First-principles data

ScBC in No. 194, (11-20)-oriented surface, 5.8 Å film
functional: LDA
DOS within ~0.2 eV of E<sub>F</sub>: 0.443 states/eV per atom

Pt<sub>3</sub>In<sub>5</sub>Ga intermetallic in No. 119, (1 0 0)-oriented surface, 6.8 Å film
functional: AM05
DOS within ~0.2 eV of E<sub>F</sub>: 0.463 states/eV per atom